First-principles data

According to PBE, MgScGaO4 in R3m, rhombohedral (ε_[0001] = +4.5%, uniaxial) has an elastic strain energy of 11.63 meV per atom and a uniaxial stress (tension positive) of 7.365 GPa.